DFT results

crystal, theory, remark, energy relative to the P63mc structure [meV/atom]
3C-SiC, PW91, doubtful: it includes the strain energy of another functional's geometry, 0.46